Simulation summary

[rigid-ion Morse (force field)] monoclinic ordered Ge0.4Si0.6O2 (space group No. 5): bulk modulus K = 64 GPa
[PET-OMAD-S (machine-learned potential)] monoclinic ordered In0.8Al0.2P (space group No. 8): bulk modulus K = 68 GPa
[MACE-MPA-0 (machine-learned potential)] tetragonal La4MnFe3Si4 (space group No. 115): bulk modulus K = 49 GPa
[DFT (PBE)] AuGaAl (space group F-43m): bulk modulus K = 90 GPa